Formula	System	Theory	Remark	¹¹⁵In nuclear quadrupole coupling constant (C_Q) [MHz]
low-density non-crystalline InGaZnO4 (mass density 5.24 g/cm³)	In atom (bonded to 6 O at 2.06 to 2.40 Å), defect-free, melt-quenched sample 3	r2SCAN with semicore states	such values missed their lab check, which had only other elements; a learned potential made the glass	-160